Simulation summary

With GW (G₀W₀@LDA), we obtain for trigonal Cd2MgS3 (P3m1, trigonal) a calculated band gap of 2.73 eV.